Within r2SCAN, Zr3Ir2CuAl3 (P-62m) is found to have a calculated density of 8.682 g/cm3, a mean nearest-neighbour distance of 2.645 Å, a lattice constant a of 7.164 Å, a unit-cell parameter c of 3.453 Å and a ⟨d_NN⟩ (Cu site, 6-fold coordination) of 2.504 Å.
TaCaBa2S6 (No. 12) was studied in r2SCAN, where its calculated density equals 4.415 g/cm3, its mean nearest-neighbour distance equals 2.605 Å, its lattice constant a equals 12.34 Å, its cell parameter along the b axis equals 6.939 Å, its unit-cell parameter c equals 7.382 Å and its β angle of the conventional unit cell equals 125.1 degrees.
Within r2SCAN, NbTa (Cmmm) is found to have a calculated density of 12.61 g/cm3, a mean nearest-neighbour distance of 2.856 Å, a lattice constant a of 3.302 Å, a cell parameter along the b axis of 4.662 Å, a unit-cell parameter c of 4.687 Å and a ⟨d_NN⟩ (Ta site, 8-fold coordination) of 2.862 Å.
Within r2SCAN, Ru3W4 (No. 160) is found to have a calculated density of 16.22 g/cm3, a mean nearest-neighbour distance of 2.575 Å, a lattice constant a of 4.405 Å, a unit-cell parameter c of 18.98 Å and a ⟨d_NN⟩ (Ru site, 8-fold coordination) of 2.741 Å.
Within HSE06, Li4Na2PSb (No. 25) is found to have a calculated density of 2.298 g/cm3, a mean nearest-neighbour distance of 2.659 Å, a lattice constant a of 4.488 Å, a cell parameter along the b axis of 5.828 Å, a unit-cell parameter c of 6.256 Å and an average first-shell bond length around the Na site of 3.625 Å.
Mg3PdIr2 (No. 65) was studied in r2SCAN, where its calculated density equals 10.42 g/cm3, its mean nearest-neighbour distance equals 2.680 Å, its lattice constant a equals 4.358 Å, its cell parameter along the b axis equals 13.10 Å, its unit-cell parameter c equals 3.149 Å and its ⟨d_NN⟩ (Mg site, 8-fold coordination) equals 2.690 Å.
Within r2SCAN, V4InGa (C2/m) is found to have a calculated density of 7.260 g/cm3, a mean nearest-neighbour distance of 2.569 Å, a lattice constant a of 9.431 Å, a cell parameter along the b axis of 3.157 Å, a unit-cell parameter c of 6.331 Å and a β angle of the conventional unit cell of 109.5 degrees.
Be4Na4As3P (No. 44) was studied in r2SCAN, where its calculated density equals 2.908 g/cm3, its mean nearest-neighbour distance equals 2.472 Å, its lattice constant a equals 3.780 Å, its cell parameter along the b axis equals 17.70 Å, its unit-cell parameter c equals 6.548 Å and its average bond length from P to its 3 closest atoms equals 2.150 Å.